Calculated properties

1. surface reaction cyclo[CH(SiH3)CHCHCHCH]* → cyclo[CH(SiH2)CHCHCHCH]* + H* over the Si-terminated (110) plane of Mo5Si3: RPBE//rev-vdW-DF2 (remark: it probably has a faster way to split; no saddle was found on the path) barrier along the proposed path, relative to the adsorbed reactant 0.18 eV, energy of the highest point on the proposed path relative to the gas-phase reactant -0.21 eV